chalcopyrite AgInS2 (I-42d), (110) surface, 6.2 Å film / MACE-MPA-0+D3(BJ) (machine-learned potential) / γ_surf 0.58 J/m^2
Si7C (P-4m2, No. 115), oxygen atom occupying a carbon lattice site, 1 in every 4 substituted / RPBE / electronic DOS in a window of about ±0.4 eV centered on the Fermi energy 0.046 states/eV per atom
ordered In0.5Al0.25Ga0.25As0.75Sb0.25 (Pm, No. 6), neutral antimony vacancy defect, pure-element reservoirs, 32-atom supercell / RPBE (remark: doubtful: it includes the strain energy of another functional's geometry) / E_form 1.06 eV
Na3HF2 (C2/m, No. 12), (001)-oriented surface, 6.3 Å thick layer / PBE / electron affinity χ 0.76 eV
MgS, thin film exposing the (001) face, roughly 10 angstroms thick / PBE / VBM depth below vacuum 5.60 eV
wollastonite (CaSiO3) (P-1, No. 2), neutral oxygen vacancy defect (site 4 of 9), cell size N_atoms = 30 / HSE06@PBE / calculated largest gap near E_F 4.373 eV / calculated energy gap between occupied and unoccupied states 4.373 eV
In8AsPSb6 (Imm2) / r2SCAN / theoretical density 5.498 g/cc / avg. NN distance r_NN 2.723 Å / cell parameter a 9.074 Å / b-axis length 9.088 Å / cell parameter along the c axis 12.86 Å / average bond length from As to its 4 closest atoms 2.707 Å
Si3H, 2D sheet / WC / calculated band gap E_g 1.05 eV
Ga2AlAs3 (P3m1), neutral Al-on-Ga antisite (site 2 of 2), 24-atom cell, from the pure elements / SevenNet-l3i5 (machine-learned potential) / E_form -0.32 eV
ordered LiBr0.5I0.5 (P3m1, No. 156), neutral bromine vacancy defect, cell size N_atoms = 36 / PBEsol / total spin magnetic moment of the cell 1 μ_B / maximum local spin moment 0.029 μ_B
ReMoS4 (C2/m, No. 12), 2D sheet, 1 ML / PBE / work function 4.33 eV
ordered Sn0.5Ge0.5 (Pmma, No. 51), indium atom occupying a tin lattice site, 6.25% In substitution / PBEsol / cell parameter a 4.253 Å / b-axis length 4.331 Å / cell parameter along the c axis 6.188 Å / average distance from the impurity site to the 4 nearest atoms 2.686 Å / volume change per atom -0.229 %
C54 TiSi2, (010)-oriented surface, 6.1 Å thick layer / PBEsol / work function 4.74 eV [measured: TiSi2 (Fddd): work function 4 eV]
Ga3PAs2 (Imm2), (010) surface, 18.0 Å film / PBE / electron affinity χ 4.00 eV
ordered WSe0.25Te1.75 (Cm, No. 8), antimony atom occupying a tellurium lattice site (site 4 of 7), 7.14% Sb substitution / PBE (remark: doubtful) / calculated largest gap near E_F 0.411 eV
GeSi3C3Sn (P3m1, No. 156), neutral tin antisite on the germanium site, cell size N_atoms = 32 / PBE / electronic DOS in a window of about ±0.4 eV centered on the Fermi energy 0.138 states/eV per atom
InCdScO4 (R3m, No. 160), (11-20)-oriented surface, 6.8 Å thick layer / PBE / VBM depth below vacuum 5.35 eV
3R-WS2 (R3m, No. 160), indium atom occupying a tungsten lattice site, 1 in every 16 substituted / PBE+D3(BJ) (remark: doubtful: the moment doesn't fit the electron count, so bands are partly filled on this k-mesh) / total spin magnetic moment of the cell 0.551 μ_B / maximum local spin moment 0.037 μ_B
orthorhombic RuB2, (100)-oriented surface, 8.6 Å thick layer / BLYP (remark: doubtful: it includes the strain energy of another functional's geometry) / γ_surf 1.88 J/m^2
PtPdSi2 (Pmn21, No. 31) / PBE (remark: without LO-TO splitting) / highest optical phonon frequency at Γ 387 cm^-1
ordered In0.2Ga0.8P (Cm, No. 8), (010)-oriented surface, 5.8 Å thick layer / HSE06@PBE / electron affinity χ 4.66 eV
CaAgZn (C2/m), (001) surface, 10.6 Å film / PBEsol / γ_surf 0.71 J/m^2
BiIn7 (P-6m2, No. 187), neutral indium vacancy defect (site 2 of 3), cell size N_atoms = 24 / PBE+D3(BJ) / electronic DOS in a window of about ±0.4 eV centered on the Fermi energy 0.518 states/eV per atom
ordered AlP0.75As0.25 (R3m, No. 160), neutral interstitial aluminum, cell size N_atoms = 48 / PBEsol / total spin magnetic moment of the cell 0.996 μ_B / maximum local spin moment 0.057 μ_B